First-principles data

SrGe2O5 in P-1, No. 2, electron carriers by r2SCAN + spin-orbit coupling → thermopower S with 1e+18 carriers/cm³ at 900 K -503 μV K⁻¹, thermopower S with 1e+19 carriers/cm³ at 900 K -307 μV K⁻¹, thermopower S with 1e+20 carriers/cm³ at 900 K -132 μV K⁻¹
SnGe2F6 in C2/c, No. 15, holes by HSE06 + spin-orbit coupling → thermopower S with 1e+18 carriers/cm³ at 900 K 756 μV K⁻¹, thermopower S with 1e+19 carriers/cm³ at 900 K 558 μV K⁻¹, thermopower S with 1e+20 carriers/cm³ at 900 K 359 μV K⁻¹, thermopower S with 1e+21 carriers/cm³ at 900 K 160 μV K⁻¹
K3Sb2N2O6F7 in C2/m, No. 12, holes by HSE06 + spin-orbit coupling (remark: The holes are so heavy that they may hop rather than move in bands, which the calculation assumes) → thermopower S with 1e+18 carriers/cm³ at 900 K 796 μV K⁻¹, thermopower S with 1e+19 carriers/cm³ at 900 K 598 μV K⁻¹, thermopower S with 1e+20 carriers/cm³ at 900 K 399 μV K⁻¹, thermopower S with 1e+21 carriers/cm³ at 900 K 200 μV K⁻¹
Y(CN2)F in P21/m, holes by HSE06 + spin-orbit coupling → thermopower S with 1e+18 carriers/cm³ at 900 K 734 μV K⁻¹, thermopower S with 1e+19 carriers/cm³ at 900 K 536 μV K⁻¹, thermopower S with 1e+20 carriers/cm³ at 900 K 341 μV K⁻¹, thermopower S with 1e+21 carriers/cm³ at 900 K 171 μV K⁻¹
ZnZrS3O12 in R3c, No. 161, electron carriers by r2SCAN + spin-orbit coupling (remark: The electrons are so heavy that they may hop rather than move in bands, which the calculation assumes) → thermopower S with 1e+18 carriers/cm³ at 900 K -782 μV K⁻¹, thermopower S with 1e+19 carriers/cm³ at 900 K -583 μV K⁻¹, thermopower S with 1e+20 carriers/cm³ at 900 K -385 μV K⁻¹, thermopower S with 1e+21 carriers/cm³ at 900 K -184 μV K⁻¹
P-phase copper(I) tetrathiomolybdate, electron carriers by HSE06 + spin-orbit coupling → thermopower S with 1e+18 carriers/cm³ at 900 K -754 μV K⁻¹, thermopower S with 1e+19 carriers/cm³ at 900 K -556 μV K⁻¹, thermopower S with 1e+20 carriers/cm³ at 900 K -359 μV K⁻¹, thermopower S with 1e+21 carriers/cm³ at 900 K -174 μV K⁻¹
Sr2Sb2O2S3 in C2/m, No. 12, electron carriers by HSE06 + spin-orbit coupling → thermopower S with 1e+18 carriers/cm³ at 900 K -649 μV K⁻¹, thermopower S with 1e+19 carriers/cm³ at 900 K -451 μV K⁻¹, thermopower S with 1e+20 carriers/cm³ at 900 K -259 μV K⁻¹, thermopower S with 1e+21 carriers/cm³ at 900 K -93 μV K⁻¹
BiPdLa in F-43m, No. 216, holes by HSE06 + spin-orbit coupling → thermopower S with 1e+18 carriers/cm³ at 900 K -2 μV K⁻¹, thermopower S with 1e+19 carriers/cm³ at 900 K 44 μV K⁻¹, thermopower S with 1e+20 carriers/cm³ at 900 K 130 μV K⁻¹